| crystal | space group | method | density [g/cm³] | energy above competing phases [meV/atom] | cohesive energy [eV/atom] |
|---|---|---|---|---|---|
| BaSnSb₂S₆ | P2₁/m, no. 11 | r2SCAN+rVV10 | 4.79 | 66 | 3.78 |
| GaNb₃N₆ | Cm, no. 8 | r2SCAN meta-GGA | 5.80 | 197 | 5.88 |